A neutral Ge vacancy (V(Ge)) (next to 3 Hf and 6 Rh) in trigonal HfRhGe (space group P31m) (27-atom cell) was studied in HSE06 hybrid DFT, where its mean density of states in a window of roughly ±0.4 eV centred on E_F equals 0.440 states/eV per atom.
orthorhombic Ir6Zn3AlGa2 (space group Cmmm) was studied in GGA-PBEsol, where its mean density of states in a window of roughly ±0.4 eV centred on E_F equals 0.288 states/eV per atom, its Hill shear modulus equals 110.5 GPa, its polycrystalline Young's modulus (Hill) equals 288.0 GPa, its largest normal-mode wavenumber at the simulation cell's Brillouin-zone center equals 331.9 cm^-1, its mixing energy relative to Ir2ZnAl and Ir2ZnGa in the P4/mmm structure equals 0.031 meV/atom and its VRH Poisson's ratio equals 0.303.
A S-on-Te substitution (S(Te)) in monoclinic Sb3Te2Se2 (space group C2/m) (25% S) was studied in optB86b-vdW, where its mean density of states in a window of roughly ±0.4 eV centred on E_F equals 0.356 states/eV per atom.
Within MS1, a Ba-on-K substitution (Ba(K)) in tetragonal KNa2CrO4 (space group I-42m) (1 in 4) is found to have a mean density of states in a window of roughly ±0.4 eV centred on E_F of 0.221 states/eV per atom, a spin polarisation near the Fermi level of 100 %, a net magnetic moment of the simulation cell (spin only) of 5 Bohr magnetons and a maximum local spin moment of 1.214 Bohr magnetons.
Within HSE06+D3(BJ), a neutral Ta vacancy (next to 1 S and 5 Se) in Hf3Ta2S2Se8 (space group Cm) (30-atom cell) is found to have a mean density of states in a window of roughly ±0.4 eV centred on E_F of 0.199 states/eV per atom.
A Si-on-Ge substitution (Si(Ge)) in tetragonal La3In4Ge (space group I4/mcm) (1 in 4) was studied in r2SCAN meta-GGA, where its mean density of states in a window of roughly ±0.4 eV centred on E_F equals 0.613 states/eV per atom.
A neutral Hf vacancy (V(Hf)) in rhombohedral Hf2IrAl3 (space group R-3m) (24-atom cell) was studied in mTASK, where its mean density of states in a window of roughly ±0.4 eV centred on E_F equals 0.518 states/eV per atom.
An As-on-Se substitution (As(Se)) in tetragonal PdSe (space group P42/mmc) (6.25% As) was studied in r2SCAN meta-GGA, where its mean density of states in a window of roughly ±0.4 eV centred on E_F equals 0.422 states/eV per atom.